Computed values

r2SCAN meta-GGA run on IrBiP in P21/c, (001) surface, 5.9 Å film finished: electron work function = 4.59 eV
HISS run on Cu4Au4Ge in I4/mmm, no. 139, (001) surface plane, 5.7 Å thick (remark: doubtful) finished: density of states within about 0.2 eV of the Fermi energy = 0.145 states/eV per atom
r2SCAN meta-GGA run on AuKRbSb in Amm2, no. 38, Te_Sb defect (10-fold site), on 1 of 8 sublattice sites finished: unit-cell parameter b = 10.71 angstrom
r2SCAN meta-GGA run on RhCrHf2 in P4/mmm, no. 123, (110) surface plane, 9.0 Å thick finished: nearest-neighbor distance averaged over all atoms = 2.732 angstrom, film thickness measured between the outermost atomic centers = 6.923 angstrom, closest atom–atom distance = 2.681 angstrom
r2SCAN+rVV10 run on AuNa3O2 in P42/mnm, no. 136, Cd_Au defect, on 1 of 8 sublattice sites finished: calculated widest band gap in the vicinity of the Fermi level = 1.094 eV, calculated occupied-unoccupied gap = 0.567 eV
DFT (PBEsol) run on ZnBeTe2 in P3m1, no. 156, In_Zn defect, on 1 of 9 sublattice sites finished: calculated widest band gap in the vicinity of the Fermi level = 1.200 eV, calculated occupied-unoccupied gap = 0.000 eV
DFT (PBEsol) run on BaPb2SrO4 in Cmmm finished: V/N = 17.9 Å^3/atom
EV93 run on BiMgBaH in P4/nmm, no. 129 (remark: doubtful) finished: electron band mass = 0.40 mₑ
r2SCAN meta-GGA run on Bi4SeTe5 in C2/m, no. 12, (010) surface plane, 4.3 Å thick (remark: doubtful: it includes the strain energy of another functional's geometry) finished: specific surface energy = 0.22 J m⁻²
rVV10 run on HgCdTe2 in P21/c, no. 14, two-dimensional structure, 3-layer finished: nearest-neighbor distance averaged over all atoms = 2.767 angstrom, thickness between the outermost atoms = 17.29 angstrom, mean layer spacing = 6.650 angstrom
r2SCAN meta-GGA run on Si4GeCSn2 in Pm, no. 6 finished: V/N = 21.0 Å^3/atom
HSE06 hybrid DFT run on NiIr3 in Pmmm, no. 47, (110) surface plane, 6.5 Å thick finished: calculated energy band gap = 0.00 eV
r2SCAN meta-GGA run on ZnO in P3m1, no. 156, Ag_Zn defect (site 6 of 6), 16.7% Ag doping finished: M_tot per cell = 1 μ_B, maximum local spin moment = 0.562 μ_B
r2SCAN meta-GGA run on IrZr6Te2 in P31m, no. 157, neutral Va_Zr defect (14-fold site), supercell size: 27 atoms finished: density of states within about 0.4 eV of the Fermi energy = 0.704 states/eV per atom
r2SCAN meta-GGA run on CuPt2 in Pnma, no. 62, (001) surface plane, 16.2 Å thick finished: nearest-neighbor distance averaged over all atoms = 2.615 angstrom, film thickness measured between the outermost atomic centers = 14.66 angstrom, closest atom–atom distance = 2.564 angstrom
PET-OMat-S (machine-learned potential) run on ZnHgMg2Se4 in I-42m, no. 121 finished: elastic tensor component C44 = 24.41 GPa, Poisson's ratio from the Hill-averaged bulk and shear moduli = 0.331, longitudinal sound speed in the polycrystalline material = 3.809 km/s, v_t (polycrystal) = 1.915 km/s, Θ_D (elastic) = 213.3 K
HSE06 hybrid DFT run on Rb2MgSnTe4 in I-42m finished: electron band mass = 0.42 mₑ
r2SCAN meta-GGA run on BiLa4As2Te in P2/m, no. 10, neutral Bi_Te defect, supercell size: 32 atoms finished: density of states within about 0.4 eV of the Fermi energy = 0.292 states/eV per atom
DFT (PBEsol) run on Au2Y7Te2 in Imm2, no. 44, Ag_Au defect, on 1 of 6 sublattice sites finished: substitution energy E_sub = 1.34 eV
vdW-DF-cx run on Zn5MnHf6 in Immm, no. 71, (001) surface plane, 6.8 Å thick (remark: doubtful: it includes the strain energy of another functional's geometry) finished: specific surface energy = 2.23 J m⁻²
r2SCAN+SOC run on BiSnAu3In4 in P3m1, no. 156, Ga_In defect (site 4 of 4), on 1 of 16 sublattice sites finished: density of states within about 0.4 eV of the Fermi energy = 0.338 states/eV per atom
BEEF-vdW run on Zn6Mg6Ca in P6/mmm, no. 191 finished: density of states within about 0.4 eV of the Fermi energy = 0.336 states/eV per atom
HSE06 hybrid DFT run on In2KCsO2 in P1, no. 1 finished: calculated energy band gap = 1.26 eV
PET-OMAD-S (machine-learned potential) run on IrCaB in C2/m, no. 12 (remark: doubtful) finished: V/N = 17.5 Å^3/atom
TASK run on In3AlP2As2 in P3m1 finished: calculated widest band gap in the vicinity of the Fermi level = 1.512 eV, calculated occupied-unoccupied gap = 1.512 eV
PBEsol+SOC run on NpBr3 in P63/m, no. 176 finished: maximum local spin moment = 3.640 μ_B, largest absolute orbital contribution to an atom's magnetic moment = 4.688 μ_B
DFT (PBEsol) run on Sc8P4SeS3 in Fmm2 finished: density of states within about 0.4 eV of the Fermi energy = 0.356 states/eV per atom, mixing energy relative to Sc2PSe and Sc2PS in the Pmmn structure = 3.307 meV atom⁻¹
r2SCAN+D3(BJ) run on KN2O2SF5 in P21/m, no. 11, Cl_S defect, on 1 of 4 sublattice sites finished: substitution energy E_sub = 8.11 eV
DFT (PBEsol) run on MgMoN2 in P63/mmc, Lu substituting for Mo, 1 in 8 finished: calculated occupied-unoccupied gap = 0.000 eV
r2SCAN+SOC run on PtMgAs in F-43m, no. 216, (110) surface plane, 12.8 Å thick finished: density of states within about 0.2 eV of the Fermi energy = 0.416 states/eV per atom
r2SCAN meta-GGA run on Hf4ZrCu in P4/mmm, Ta substituting for Zr, 1 in 4 finished: a-axis lattice constant = 3.142 angstrom, lattice parameter c = 12.34 angstrom, average bond length at the dopant site (12 nearest neighbors) = 3.161 angstrom, atomic volume change ΔΩ/Ω_0 = -1.192 %
DFT-LDA run on Co2Cu2In3Sb3 in P3m1, no. 156, (11-20) surface plane, 4.1 Å thick finished: electron work function = 4.47 eV